At the WC level, a (001) film of MgZrSb (about 7 Å thick (on the ordered crystal's own axes)) shows a DOS within ~0.2 eV of E_F of 0.544 states/eV per atom.
According to vdW-DF, S_i^{0} in PVS4 (space group P-1) (36-atom supercell, elemental reference states) (remark: doubtful: it includes the strain energy of another functional's geometry) has a defect formation energy of 1.68 eV.
At the r2SCAN+D3(BJ)-ATM level, the (010) surface of NbPdSi (space group Pnma) (9.4 Å film) shows a surface formation energy of 2.73 J m⁻².
At the r2SCAN+rVV10 level, Ru_Ti^{0} (next to 4 Mo and 4 Ru) in Ti4MoRu3 (space group P4/mmm) (32-atom supercell, elemental reference states) shows a defect formation energy of 0.79 eV.